Simulation summary

DFT-LDA predicts that tetragonal MgYScPd3 in I4/mmm has a calculated E_g of 0.0 eV.

r2SCAN meta-GGA gives Se substituting for Sb (site 2 of 4) in GaAl2PSb2 in P1 (1 in 8) an a-axis lattice constant of 4.201 angstrom, a length of lattice vector b of 7.224 angstrom, a lattice constant c of 11.00 angstrom, a mean dopant–neighbour distance over the 4 closest atoms of 2.589 angstrom and a ΔV/V (per-atom volumes) of -1.414 %.

r2SCAN meta-GGA gives the neutral Ca(Pb) defect in orthorhombic CaPtPb2O6 in Cmmm (30-site supercell, all Δμ = 0 relative to the elemental phases) a ΔE_f of -3.5 eV.

HSE06 hybrid DFT gives the (100) surface plane of tetragonal Ti8Si in I4/mmm (slab thickness = 17.2 Å) a calculated E_g of 0.0 eV.